compound & symmetry & functional & formation energy [eV atom⁻¹] \\
\hline
K4ZnP2 & R-3m, No. 166 & r2SCAN+rVV10 & -0.52 \\
Sr2Pt5Ge4 & Fmmm, No. 69 & r2SCAN meta-GGA & -0.73 \\
Rb2Ag2SnCl6 & C2/m & r2SCAN+rVV10 & -1.36 \\
Ca2Pt4Al3Sn & P-4m2, No. 115 & r2SCAN meta-GGA & -1.01 \\
ScGaSi & C2/m & r2SCAN meta-GGA & -0.57 \\
V2Ni3Si & R-3m, No. 166 & r2SCAN meta-GGA & -0.43 \\
RaSrPo2 & R-3m, No. 166 & r2SCAN+rVV10 & -1.75 \\
C8H2O4Br4 & C2/m, No. 12 & r2SCAN+rVV10 & -0.33 \\
nitryl hexafluoroantimonate & Cmmm, No. 65 & r2SCAN+rVV10 & -1.80 \\
FePd8Al2 & C2/m, No. 12 & r2SCAN meta-GGA & -0.49 \\
SnIrTe & P21, No. 4 & r2SCAN meta-GGA & -0.39 \\
Rb3Er(PO4)2 & P-3m1, No. 164 & r2SCAN meta-GGA & -2.81 \\
GeV4Se4S4 & F-43m, No. 216 & r2SCAN meta-GGA & -0.90 \\
Rb3Y3TiSe8 & R-3m, No. 166 & r2SCAN+rVV10 & -1.85 \\
Ti20Se19 & P1, No. 1 & r2SCAN meta-GGA & -1.19 \\
Pd19Ge12 & C2, No. 5 & r2SCAN meta-GGA & -0.42 \\